r2SCAN run on KLaPbF6 (P3, No. 143) finished: mean electron mass = 1.65 m_e
LDA run on K2ScH5 (P4/mmm, No. 123) (remark: doubtful) finished: mean electron mass = 0.91 m_e
r2SCAN run on ordered Cd0.2Zn0.8Se0.8Te0.2 (Imm2, No. 44) finished: mean electron mass = 0.11 m_e
TM run on CdIn2GeO6 (R-3) finished: mean electron mass = 0.17 m_e
r²SCAN+D3(BJ) run on NbOI2 (C2/m) (remark: doubtful) finished: mean electron mass = 0.54 m_e
LDA run on CsRbSrTe2O8 (R3m, No. 160) finished: mean electron mass = 0.45 m_e
optB88-vdW run on Cs2CaH2F2 (I4/mmm, No. 139) finished: mean electron mass = 0.56 m_e
HSE06 run on Li3AgBr3I (Cm) finished: mean electron mass = 0.37 m_e
r2SCAN run on CsYTeSe (R3m) finished: mean electron mass = 0.54 m_e
TM run on LuInSi2O7 (C2, No. 5) finished: mean electron mass = 0.43 m_e
HSE06 run on CsRb2BiF6 (R3, No. 146) finished: mean electron mass = 1.29 m_e
PBEsol run on Zn5Se2S2Te (Imm2) finished: mean electron mass = 0.12 m_e